* WHfO4 [Pc], +0.8% (010) biaxial strain: DFT (PBE) calculated bandgap energy 0.00 eV
* ordered Hf0.5Ti0.5B [P2_1/m], -0.5% (001) biaxial strain: DFT-LDA electronic density of states near the Fermi level (within about 0.2 eV) 0.516 states/eV per atom, energy difference ΔE with respect to the unstrained lattice 0.831 meV atom⁻¹, mean in-plane stress (negative in compression) -2.454 GPa
* GeSe2, two-dimensional crystal, biaxial in-plane strain ε = +3.2%: PBE+D3 ionisation energy 6.10 eV
* Al4GaInN6 [P3m1], +1.5% (0001) biaxial strain: DFT (PBEsol) atomic volume 11.6 A^3/atom
* MoNb2ZrN4 [Cm], +3% biaxial strain in (100), no Poisson relaxation: PET-OMat-S (machine-learned potential) energy difference ΔE with respect to the unstrained lattice 33.21 meV atom⁻¹, mean in-plane stress (negative in compression) 14.59 GPa
* HfLi5NAs2 [P4/mmm]: DFT (r2SCAN) atomic volume 14.9 A^3/atom
* TaAlBa2O6 [P4/mmm]: SevenNet-0 (machine-learned potential) lowest zone-centre optic mode frequency (negative when imaginary) 91.95 cm^-1
* NbAg [Cmme]: DFT (PBEsol) electronic density of states near the Fermi level (within about 0.2 eV) 0.596 states/eV per atom, mean Fermi speed 5.405 10⁵ m/s, orientationally averaged unscreened plasma frequency 5.841 eV, product of resistivity and electron mean free path, averaged over directions 9.333 10⁻¹⁶ Ω m²
* BeGeF4 [Pnma]: LAK calculated bandgap energy 5.66 eV
* Ge4S2SeTe [Cm]: RPBE (remark: doubtful: it includes the strain energy of another functional's geometry) E_f -0.13 eV/atom
* GaS [P6_3/mmc], NiAs-type starting geometry: LDA (VWN) (remark: doubtful: it includes the strain energy of another functional's geometry) total energy with respect to the P63/mmc structure 235.0 meV atom⁻¹
* Na3LiBrCl3 [Imm2]: DFT (r2SCAN) (remark: doubtful: it includes the strain energy of another functional's geometry) relative energy E_rel (reference: R3m ordering) 1.378 meV atom⁻¹